Computed values

MAX-phase Hf2GeC / r²SCAN / magnetization M 0.00 μB per atom
(210) SnSiI8 surface (P213) / r2SCAN+rVV10 / ionization potential 6.60 eV
TaReC (tantalum rhenium carbide) (P4/nmm) / r²SCAN / formation energy from the elements -0.50 eV per atom
Mg13Al16 intermetallic (I-43m), (100) slab / r²SCAN / specific surface energy 0.74 J/m2
CsTaSiS5 (P-1) / HSEsol / volume per atom 26.0 A^3/atom
Na6O9Se2 (Fm-3m) / r²SCAN / magnetization M 0.00 μB per atom
cubic antiperovskite Sr3SbN, H_i / r2SCAN+rVV10, against HSE06's band edges / E_f(H_i⁺, EF = E_VBM) -0.37 eV
Mg2BN2Br (P-6m2) / r2SCAN+rVV10 / formation energy from the elements -1.20 eV per atom